Calculated properties

compound & system & functional & highest power factor over relaxation time (300 K) [×10¹⁰ W/(m K² s)] & highest power factor over relaxation time (600 K) [×10¹⁰ W/(m K² s)] & highest power factor over relaxation time (900 K) [×10¹⁰ W/(m K² s)] \\
\hline
α-germanium(IV) nitride & mobile electrons & HSE06 + spin-orbit coupling & 2.1 & 5.9 & 11 \\